{"compound": "Ca6Sn5Si7O30", "space_group": "P-1", "method": "r2SCANh", "volume [Å³/atom]": 11.8}
{"compound": "rhombohedral NaSc(CO3)2", "space_group": "R-3", "method": "DFT-HSE06", "calculated band gap [eV]": 5.97}
{"compound": "monoclinic Na2Sr(OH)2S·6H2O", "space_group": "Pm", "method": "r2SCAN+rVV10", "formation energy [eV/atom]": -1.25}
{"compound": "tetragonal NdCo2Ge2", "space_group": "I4/mmm", "method": "DFT-r2SCAN", "remark": "4f moments left out", "net magnetic moment [μB/atom]": 0.00}
{"compound": "Y4CO2Se2", "space_group": "R-3m", "method": "DD-r2SCANH with spin-orbit coupling", "calculated band gap [eV]": 1.44}
{"compound": "LiScBeP2", "space_group": "P3m1", "method": "DFT-r2SCAN", "calculated band gap [eV]": 0.27}
{"compound": "tetragonal CsMn2P2", "space_group": "I4/mmm", "method": "r2SCAN+rVV10", "density [g/cm³]": 4.28, "energy above competing phases [meV/atom]": -26, "cohesive energy [eV/atom]": 3.64, "states at Fermi level [per eV per atom]": 0.71}
{"compound": "tetragonal ScVGe", "space_group": "I4/mmm", "method": "DFT-PBEsol", "net magnetic moment [μB/atom]": 0.00}
{"compound": "tetragonal Fe4Pt9Au3", "space_group": "P4/mmm", "method": "DFT-r2SCAN", "remark": "the magnetic order is undecided", "net magnetic moment [μB/atom]": 1.05}
{"compound": "trigonal CaSc2I6", "space_group": "P312", "method": "r2SCAN+rVV10", "density [g/cm³]": 4.51, "cohesive energy [eV/atom]": 3.60}
{"compound": "orthorhombic manganese bromide", "space_group": "Pnnm", "method": "r2SCAN+U+rVV10", "density [g/cm³]": 4.50, "energy above competing phases [meV/atom]": 39, "lab value": "MnBr2 (hexagonal, P-3m1): density 4.38 g/cm³"}
{"compound": "cubic Cr2S", "space_group": "Fm-3m", "method": "DFT-r2SCAN", "volume [Å³/atom]": 15.9}
{"compound": "trigonal strontium metatantalate", "space_group": "P-3", "method": "DFT-PBE", "net magnetic moment [μB/atom]": 0.00}
{"compound": "MnPt2Cu", "space_group": "P4/mmm", "method": "DFT-r2SCAN", "density [g/cm³]": 15.02, "energy above competing phases [meV/atom]": 22, "cohesive energy [eV/atom]": 5.09, "states at Fermi level [per eV per atom]": 0.37}
{"compound": "KMgAs", "space_group": "P4/nmm", "method": "DFT-HSE06", "formation energy [eV/atom]": -0.78}
{"compound": "Fe(OH)3", "space_group": "P63", "method": "DFT-r2SCAN", "net magnetic moment [μB/atom]": 0.00}
{"compound": "L21 Co2FeGa", "method": "DFT-r2SCAN", "density [g/cm³]": 8.86, "energy above competing phases [meV/atom]": -14, "cohesive energy [eV/atom]": 4.49, "states at Fermi level [per eV per atom]": 0.34}
{"compound": "cubic LiTaFe2H6", "space_group": "Fm-3m", "method": "DFT-r2SCAN", "largest atomic moment [μB]": 1.64, "magnetisation [T]": 0.00, "lead of parallel spins over the best other order [meV per magnetic atom]": -81}
{"compound": "L10 NiPd", "space_group": "P4/mmm", "system": "transition: Curie", "method": "PBE linear response, Monte Carlo", "Curie temperature by linear response [K]": 422}
{"compound": "orthorhombic Ti3WB6", "space_group": "Amm2", "method": "DFT-r2SCAN", "density [g/cm³]": 7.08, "energy above competing phases [meV/atom]": 19, "cohesive energy [eV/atom]": 6.90, "states at Fermi level [per eV per atom]": 0.11}
{"compound": "orthorhombic iron oxychloride", "space_group": "Pmmn", "system": "double counting: following, kelvin: 600", "method": "PBEsol+DMFT at 600 K, paramagnetic", "gap of the paramagnet by DMFT [eV]": 4.1, "paramagnet's largest lasting local moment along one axis by DMFT [μB]": 4.7, "largest instantaneous local moment along one axis by DMFT [μB]": 4.74, "lab value": "FeOCl (Pmmn): band gap 1.9 eV"}
{"compound": "Li2AgCuF6", "space_group": "R-3", "method": "DFT-r2SCAN", "volume [Å³/atom]": 11.4}
{"compound": "monoclinic CsFeSiO4", "space_group": "Cc", "method": "DFT-r2SCAN", "net magnetic moment [μB/atom]": 0.00}
{"compound": "rhombohedral Ag3Mn2Sb3O12", "space_group": "R3", "method": "r2SCAN+U", "formation energy [eV/atom]": -1.39}
{"compound": "Gd2Fe6Be11", "space_group": "R-3m", "method": "DFT-r2SCAN", "density [g/cm³]": 5.79, "energy above competing phases [meV/atom]": 177, "cohesive energy [eV/atom]": 4.12, "states at Fermi level [per eV per atom]": 0.48}
{"compound": "orthorhombic K2SiP2", "space_group": "Ibam", "method": "LAK", "net magnetic moment [μB/atom]": 0.00}
{"compound": "trigonal LuMoO4(IO3)", "space_group": "P3", "method": "r2SCAN+D4", "formation energy [eV/atom]": -1.95}
{"compound": "trigonal zirconium monochloride", "space_group": "P-3m1", "method": "rev-vdW-DF2", "calculated band gap [eV]": 0.00}
{"compound": "W2O3F6", "space_group": "C2", "method": "r2SCAN+U+rVV10", "formation energy [eV/atom]": -2.61}
{"compound": "beta-TiFeH", "space_group": "Pmma", "method": "DFT-r2SCAN", "net magnetic moment [μB/atom]": 0.33}
{"compound": "cubic KAgPtF6", "space_group": "F-43m", "method": "DFT-r2SCAN", "net magnetic moment [μB/atom]": 0.00}
{"compound": "tetragonal ZrBe2", "space_group": "P42/mmc", "method": "DFT-r2SCAN", "calculated band gap [eV]": 0.00}